Calculated properties

Task: estimate the r2SCAN result for Ag2 Au1 Cs4 Cu1 Te4 (#44).
Answer: longitudinal sound speed in the polycrystalline material 2.896 km s⁻¹, polycrystalline shear wave velocity 1.640 km s⁻¹ and Debye temperature from elastic constants 163.6 K

Task: estimate the r2SCAN result for Cd2 S1 Se2 Te1 Zn2 (#1).
Answer: longitudinal sound speed in the polycrystalline material 3.982 km s⁻¹, polycrystalline shear wave velocity 1.998 km s⁻¹ and Debye temperature from elastic constants 224.8 K

Task: estimate the HSE06 result for VRh (Pm-3m) (remark: doubtful: the cell is unstable against strain in DFT).
Answer: longitudinal sound speed in the polycrystalline material 5.751 km s⁻¹, polycrystalline shear wave velocity 3.082 km s⁻¹ and Debye temperature from elastic constants 423.8 K

Q: What does PBEsol give for Ca3MgTe4 (Pm-3m)?
A: The longitudinal sound speed in the polycrystalline material is 4.117 km s⁻¹, the polycrystalline shear wave velocity is 2.393 km s⁻¹ and the Debye temperature from elastic constants is 254.3 K.

Q: What does HSE06 give for Ga1 In1 V10 (#12)?
A: The longitudinal sound speed in the polycrystalline material is 6.479 km s⁻¹, the polycrystalline shear wave velocity is 3.434 km s⁻¹ and the Debye temperature from elastic constants is 476.3 K.

Q: What does PBEsol give for Ir1 Mg1 Nb1 Zn1 (#216)?
A: The longitudinal sound speed in the polycrystalline material is 4.965 km s⁻¹, the polycrystalline shear wave velocity is 2.438 km s⁻¹ and the Debye temperature from elastic constants is 327.6 K.

Q: What does PET-MAD-S 1.6 (machine-learned potential) give for Ir1 Ta2 Ti1 (#225)?
A: The longitudinal sound speed in the polycrystalline material is 4.326 km s⁻¹, the polycrystalline shear wave velocity is 2.125 km s⁻¹ and the Debye temperature from elastic constants is 280.6 K.

Task: estimate the PBEsol result for As2 Lu1 O8 Sc1 (#82).
Answer: longitudinal sound speed in the polycrystalline material 6.490 km s⁻¹, polycrystalline shear wave velocity 3.454 km s⁻¹ and Debye temperature from elastic constants 521.7 K

Task: estimate the PBEsol result for Ca1 Ga1 Si1 Sr1 (#38).
Answer: longitudinal sound speed in the polycrystalline material 4.854 km s⁻¹, polycrystalline shear wave velocity 2.936 km s⁻¹ and Debye temperature from elastic constants 324.3 K

Q: What does PBEsol give for Al4 As1 P2 Sb1 (#38)?
A: The longitudinal sound speed in the polycrystalline material is 6.137 km s⁻¹, the polycrystalline shear wave velocity is 3.433 km s⁻¹ and the Debye temperature from elastic constants is 400.0 K.

Q: What does PBEsol give for C6 Cr1 Si4 Ti1 (#25)?
A: The longitudinal sound speed in the polycrystalline material is 9.424 km s⁻¹, the polycrystalline shear wave velocity is 5.061 km s⁻¹ and the Debye temperature from elastic constants is 762.0 K.

Task: estimate the PBEsol result for Bi3 Sb1 Sc4 Se4 (#107).
Answer: longitudinal sound speed in the polycrystalline material 3.786 km s⁻¹, polycrystalline shear wave velocity 2.205 km s⁻¹ and Debye temperature from elastic constants 251.9 K

Q: What does PBEsol give for Ti6AlIn2N3 (C2/m)?
A: The longitudinal sound speed in the polycrystalline material is 6.822 km s⁻¹, the polycrystalline shear wave velocity is 3.938 km s⁻¹ and the Debye temperature from elastic constants is 544.2 K.

Task: estimate the SevenNet-0 (machine-learned potential) result for B1 Nb2 Ru6 (#225).
Answer: longitudinal sound speed in the polycrystalline material 5.229 km s⁻¹, polycrystalline shear wave velocity 1.920 km s⁻¹ and Debye temperature from elastic constants 268.7 K

Task: estimate the PBEsol result for C2 N1 Y2 Zr1 (#12).
Answer: longitudinal sound speed in the polycrystalline material 7.281 km s⁻¹, polycrystalline shear wave velocity 4.251 km s⁻¹ and Debye temperature from elastic constants 579.2 K

Q: What does PBEsol give for Cl8 Mg1 Zn3 (#5)?
A: The longitudinal sound speed in the polycrystalline material is 2.152 km s⁻¹, the polycrystalline shear wave velocity is 1.294 km s⁻¹ and the Debye temperature from elastic constants is 142.2 K.

Task: estimate the PBEsol result for Ag1 Ca1 Pd1 (#74).
Answer: longitudinal sound speed in the polycrystalline material 4.359 km s⁻¹, polycrystalline shear wave velocity 2.253 km s⁻¹ and Debye temperature from elastic constants 278.7 K

Task: estimate the r2SCAN result for Al1 Mo2 Nb2 W1 (#8).
Answer: longitudinal sound speed in the polycrystalline material 5.541 km s⁻¹, polycrystalline shear wave velocity 2.644 km s⁻¹ and Debye temperature from elastic constants 349.3 K

Q: What does PBEsol give for TaNbV (Imma)?
A: The longitudinal sound speed in the polycrystalline material is 5.051 km s⁻¹, the polycrystalline shear wave velocity is 2.332 km s⁻¹ and the Debye temperature from elastic constants is 308.1 K.

Q: What does HISS give for Ge2 Mo2 Si1 Ti3 W1 (#38)?
A: The longitudinal sound speed in the polycrystalline material is 6.248 km s⁻¹, the polycrystalline shear wave velocity is 3.295 km s⁻¹ and the Debye temperature from elastic constants is 443.8 K.

Q: What does MACE-MPA-0 (machine-learned potential) give for Al1 Fe1 Mn1 Pt1 (#216)?
A: The longitudinal sound speed in the polycrystalline material is 5.114 km s⁻¹, the polycrystalline shear wave velocity is 2.504 km s⁻¹ and the Debye temperature from elastic constants is 351.3 K.

Task: estimate the PET-OMAD-S (machine-learned potential) result for Os1 Ti1 (#166).
Answer: longitudinal sound speed in the polycrystalline material 5.338 km s⁻¹, polycrystalline shear wave velocity 2.941 km s⁻¹ and Debye temperature from elastic constants 401.6 K

Task: estimate the PBEsol result for B1 C1 Ga2 Ti6 (#225).
Answer: longitudinal sound speed in the polycrystalline material 7.496 km s⁻¹, polycrystalline shear wave velocity 4.492 km s⁻¹ and Debye temperature from elastic constants 608.1 K

Task: estimate the PBEsol result for Ba2 Ca1 Sr1 Te4 (#139).
Answer: longitudinal sound speed in the polycrystalline material 3.495 km s⁻¹, polycrystalline shear wave velocity 1.989 km s⁻¹ and Debye temperature from elastic constants 195.6 K

Task: estimate the PBEsol result for Ca2Os2SiGeC (Cm).
Answer: longitudinal sound speed in the polycrystalline material 4.849 km s⁻¹, polycrystalline shear wave velocity 2.772 km s⁻¹ and Debye temperature from elastic constants 353.9 K

Q: What does PET-MAD-S 1.6 (machine-learned potential) give for Sb1 Sc3 (#223)?
A: The longitudinal sound speed in the polycrystalline material is 4.778 km s⁻¹, the polycrystalline shear wave velocity is 2.617 km s⁻¹ and the Debye temperature from elastic constants is 307.6 K.

Task: estimate the PBEsol result for Ag1 Au2 Hf3 Zn6 (#71).
Answer: longitudinal sound speed in the polycrystalline material 3.838 km s⁻¹, polycrystalline shear wave velocity 1.736 km s⁻¹ and Debye temperature from elastic constants 231.5 K

Q: What does PET-OMAD-S (machine-learned potential) give for cubic KTaO3 (optimized from Pm-3m input geometry)?
A: The longitudinal sound speed in the polycrystalline material is 7.081 km s⁻¹, the polycrystalline shear wave velocity is 4.129 km s⁻¹ and the Debye temperature from elastic constants is 585.0 K.
Experiment gives KTaO3 (Pm-3m) a Debye temperature of 594 K (cubic perovskite, from elastic constants).

Task: estimate the PET-OMat-S+D3(BJ) (machine-learned potential) result for LiTiRuBi (F-43m).
Answer: longitudinal sound speed in the polycrystalline material 4.556 km s⁻¹, polycrystalline shear wave velocity 2.267 km s⁻¹ and Debye temperature from elastic constants 302.4 K

Task: estimate the MACE-MPA-0 (machine-learned potential) result for Fe1 Pd7 (#225).
Answer: longitudinal sound speed in the polycrystalline material 4.743 km s⁻¹, polycrystalline shear wave velocity 2.430 km s⁻¹ and Debye temperature from elastic constants 327.4 K

Q: What does HSE12s give for Bi1 In1 O2 Y6 (#225)?
A: The longitudinal sound speed in the polycrystalline material is 4.141 km s⁻¹, the polycrystalline shear wave velocity is 1.867 km s⁻¹ and the Debye temperature from elastic constants is 224.4 K.

Task: estimate the PET-OMAD-S (machine-learned potential) result for Na2AgSn (F-43m).
Answer: longitudinal sound speed in the polycrystalline material 3.312 km s⁻¹, polycrystalline shear wave velocity 1.745 km s⁻¹ and Debye temperature from elastic constants 208.8 K